compound, system, theory, remark, initial-state ΔBE(O 1s) vs. the O mean in the defect-free film [eV], change in the atom's initial-state O 1s binding energy on introducing the defect [eV]
Ga-Zn-O in the amorphous phase (Ga:Zn at. ratio 1:1), "O atom (bonded to 1 Ga and 2 Zn; 3.44 Å from the defect) at an O vacancy holding one H (charge +1; as H on metal; the missing O was bonded to 1 Ga and 3 Zn; nearest metals Zn at 1.9 Å, Zn at 1.9 Å, Ga at 2.0 Å, Zn at 2.4 Å and Zn at 3.7 Å)", r2SCAN meta-GGA, "not checked against measurements; a learned potential made the glass; without the cell's charged background, about 0.2 eV higher per unit of positive charge; with the core hole its sign may differ", -0.30, 0.19
amorphous InGaZnO_x (In/Ga/Zn molar ratio 3/2/1), "O atom (bonded to 1 In, 1 Ga and 1 Zn; 2.95 Å from the defect) at interstitial H (charge -1; as H on metal; nearest metals Zn at 1.6 Å, In at 1.9 Å, In at 2.8 Å, Ga at 3.1 Å and In at 3.4 Å)", r2SCAN meta-GGA, "not checked against measurements; a learned potential made the glass; usually not the lowest form at this charge; includes a lasting rearrangement of the glass; without the cell's charged background, about 0.2 eV higher per unit of positive charge; with the core hole its sign may differ", 0.08, 0.09
In-Zn-O in the amorphous phase (In:Zn at. ratio 1:1), "O atom (bonded to 3 In and 1 Zn; 2.93 Å from the defect) at an O vacancy with one H 2.3 Å away (charge -1; as H on metal; the missing O was bonded to 1 In and 3 Zn; the metals nearest to the vacant site are In at 1.5 Å, Zn at 1.7 Å, Zn at 1.9 Å, Zn at 2.4 Å and Zn at 3.4 Å)", r2SCAN meta-GGA, "not checked against measurements; a learned potential made the glass; it may ionize in a larger cell; metals trap two of the electrons, and in HSE06 such forms are almost never as stable as charge +1; without the cell's charged background, about 0.2 eV higher per unit of positive charge; with the core hole its sign may differ", 0.13, -0.17
amorphous In-Ga oxide (In:Ga = 2:1), "O atom (bonded to 2 In and 1 Ga; to 3 In and 1 Ga without the defect; 3.07 Å from the defect) at interstitial H (charge -1; as a hydroxyl; nearest metals Ga at 2.4 Å, In at 2.5 Å, In at 2.7 Å, In at 2.9 Å and In at 3.0 Å)", r2SCAN meta-GGA, "not checked against measurements; a learned potential made the glass; the structure isn't a minimum in HSE06; it may ionize in a larger cell; metals trap two of the electrons, and in HSE06 such forms are almost never as stable as charge +1; without the cell's charged background, about 0.2 eV higher per unit of positive charge; with the core hole its sign may differ", 0.05, -0.45
In-Ga-O in the amorphous phase (In:Ga at. ratio 1:5), "O atom (bonded to 1 In and 2 Ga; 3.56 Å from the defect) (the higher in shift of 2 such) at an O vacancy holding one H (charge +1; as H on metal; the missing O was bonded to 3 Ga; nearest metals Ga at 1.8 Å, Ga at 1.9 Å, Ga at 2.2 Å, Ga at 3.6 Å and Ga at 3.8 Å)", r2SCAN meta-GGA, "not checked against measurements; a learned potential made the glass; without the cell's charged background, about 0.2 eV higher per unit of positive charge; with the core hole its sign may differ", 0.45, 0.49
Ga-Zn-O in the amorphous phase (Ga:Zn at. ratio 2:1), "O atom (bonded to 2 Ga and 1 Zn; to 2 Ga without the defect; 3.61 Å from the defect) at an O vacancy (charge 0; the missing O was bonded to 2 Ga and 1 Zn; nearest metals Ga at 1.5 Å, Ga at 1.6 Å, Zn at 3.3 Å, Ga at 3.3 Å and Ga at 3.5 Å)", r2SCAN meta-GGA, not checked against measurements; a learned potential made the glass; with the core hole its sign may differ, 0.01, 0.32
amorphous InGaZnO_x (In/Ga/Zn molar ratio 3/1/2), "O atom (neighbours Ga at 1.92 Å (which has 5 O), Zn at 2.07 Å (4 O), In at 2.12 Å (4 O), Zn at 2.25 Å (5 O); 3.31 Å from the defect) at an O vacancy (charge 0; the missing O was bonded to 3 In; nearest metals In at 1.9 Å, In at 1.9 Å, In at 2.3 Å, Zn at 3.5 Å and Zn at 3.5 Å)", r2SCAN meta-GGA, not checked against measurements; a learned potential made the glass; with the core hole its sign may differ, 0.54, 0.14
InGaZnO4 in the amorphous phase, "O atom (bonded to 1 In, 2 Ga and 1 Zn; 3.53 Å from the defect) at an O vacancy with one H 3.5 Å away (charge -1; as H on metal; the missing O was bonded to 3 In and 1 Ga; the metals nearest to the vacant site are In at 1.6 Å, In at 1.8 Å, In at 2.2 Å, Zn at 3.5 Å and Ga at 3.6 Å)", r2SCAN meta-GGA, "not checked against measurements; a learned potential made the glass; metals trap two of the electrons, and in HSE06 such forms are almost never as stable as charge +1; without the cell's charged background, about 0.2 eV higher per unit of positive charge; with the core hole its sign may differ", -0.04, 0.16
In-Zn-O in the amorphous phase (In:Zn at. ratio 1:3), "O atom (bonded to 3 In and 1 Zn; 3.85 Å from the defect) at interstitial H (charge +1; as a hydroxyl; nearest metals Zn at 2.4 Å, In at 2.5 Å, Zn at 2.5 Å, In at 2.6 Å and Zn at 3.0 Å)", r2SCAN meta-GGA, "not checked against measurements; a learned potential made the glass; without the cell's charged background, about 0.2 eV higher per unit of positive charge; with the core hole its sign may differ", 0.17, 0.08
amorphous In-Ga-Zn oxide (In:Ga:Zn = 4:1:1), "O atom (bonded to 1 In, 1 Ga and 1 Zn; to 1 In, 2 Ga and 1 Zn without the defect; 2.37 Å from the defect) at an O vacancy (charge +2; the missing O was bonded to 2 In, 1 Ga and 1 Zn; nearest metals Zn at 2.2 Å, Ga at 2.3 Å, In at 2.5 Å, In at 2.5 Å and Ga at 3.2 Å)", r2SCAN meta-GGA, "not checked against measurements; a learned potential made the glass; includes a lasting rearrangement of the glass; without the cell's charged background, about 0.2 eV higher per unit of positive charge; with the core hole its sign may differ", 0.24, -0.28
Ga-Zn-O in the amorphous phase (Ga:Zn at. ratio 1:2), "O atom (bonded to 2 Ga and 1 Zn; to 2 Ga and 2 Zn without the defect; 1.80 Å from the defect) at an O vacancy holding two H (charge +2; as one H on metal and a hydroxyl; the missing O was bonded to 4 Zn; nearest metals Zn at 1.8 Å, Zn at 1.9 Å, Zn at 2.1 Å, Zn at 2.4 Å and Zn at 3.4 Å)", r2SCAN meta-GGA, "not checked against measurements; a learned potential made the glass; without the cell's charged background, about 0.2 eV higher per unit of positive charge; with the core hole its sign may differ", 0.07, -0.02
amorphous In-Ga-Zn oxide (In:Ga:Zn = 5:1:6), "O atom (bonded to 1 In, 1 Ga and 1 Zn; to 1 In, 1 Ga and 2 Zn without the defect; 3.62 Å from the defect) at interstitial H (charge +1; as a hydroxyl; nearest metals Zn at 2.4 Å, Zn at 2.4 Å, In at 2.6 Å, Ga at 2.7 Å and In at 2.9 Å)", r2SCAN meta-GGA, "not checked against measurements; a learned potential made the glass; without the cell's charged background, about 0.2 eV higher per unit of positive charge; with the core hole its sign may differ", -0.09, -0.10
In-Zn-O in the amorphous phase (In:Zn at. ratio 2:1), "O atom (bonded to 3 In and 1 Zn; 3.91 Å from the defect) at an O vacancy (charge +2; the missing O was bonded to 2 In and 1 Zn; nearest metals In at 2.1 Å, Zn at 2.4 Å, In at 3.0 Å, Zn at 3.0 Å and In at 3.2 Å)", r2SCAN meta-GGA, "not checked against measurements; a learned potential made the glass; includes a lasting rearrangement of the glass; without the cell's charged background, about 0.2 eV higher per unit of positive charge; with the core hole its sign may differ", -0.08, 0.18
amorphous InGaZnO_x (In/Ga/Zn molar ratio 1/4/1), "O atom (bonded to 1 In and 3 Ga; 3.73 Å from the defect) at interstitial H (charge +1; as a hydroxyl; nearest metals Zn at 2.4 Å, Ga at 2.5 Å, Ga at 2.5 Å, In at 2.7 Å and In at 2.8 Å)", r2SCAN meta-GGA, "not checked against measurements; a learned potential made the glass; without the cell's charged background, about 0.2 eV higher per unit of positive charge; with the core hole its sign may differ", 0.59, 0.15
In-Ga-O in the amorphous phase (In:Ga at. ratio 1:2), "O atom (bonded to 2 In and 1 Ga; 3.81 Å from the defect) at interstitial H (charge -1; as a hydroxyl; nearest metals Ga at 2.3 Å, Ga at 2.5 Å, In at 2.5 Å, Ga at 2.9 Å and In at 3.0 Å)", r2SCAN meta-GGA, "not checked against measurements; a learned potential made the glass; metals trap two of the electrons, and in HSE06 such forms are almost never as stable as charge +1; includes a lasting rearrangement of the glass; without the cell's charged background, about 0.2 eV higher per unit of positive charge; with the core hole its sign may differ", -0.48, 0.00
In-Ga-O in the amorphous phase (In:Ga at. ratio 3:1), "O atom (bonded to 1 In and 2 Ga; 3.09 Å from the defect) at an O vacancy holding one H (charge -1; as H on metal; the missing O was bonded to 4 In; nearest metals In at 1.7 Å, In at 2.3 Å, In at 2.4 Å, In at 2.7 Å and In at 3.2 Å)", r2SCAN meta-GGA, "not checked against measurements; a learned potential made the glass; it may ionize in a larger cell; metals trap two of the electrons, and in HSE06 such forms are almost never as stable as charge +1; without the cell's charged background, about 0.2 eV higher per unit of positive charge; with the core hole its sign may differ", -0.28, 0.09